First-principles data

Rb3KLi2Y2(O2)F10 in C2/c, (100) surface; r²SCAN+rVV10; surface energy: 0.46 J/m²
KSnSb in P63mc; r2SCAN; magnetic moment: 0.00 μB per atom
rhombohedral Hg$_{3}$O$_{2}$ in R32, no. 155; HSE06; calculated band gap: 2.10 eV
monoclinic dilithium oxalate in P2$_{1}$/c, no. 14; r2SCAN; volume: 9.3 Å³ per atom